[r2SCAN with HSE06 band edges + a hydrogenic model with r2SCAN's band mass] bixbyite In2O3 (space group #206), substitutional Br on the O site, best-case growth conditions for incorporation, μ_Br = -1.37 eV and μ_O = -2.98 eV with the elemental standard states as zero (remark: not converged with the cell's size; not checked against measurements): formation energy (charge 0, Fermi level at VBM) = 2.56 eV
[DFT-HSE06] cubic Y2O3 (space group Ia-3), interstitial Au, with the pure elements as reservoirs (remark: a lower state may be missing; an unsure finite-size correction; not checked against measurements): formation energy (charge +5, Fermi level at VBM) = -0.78 eV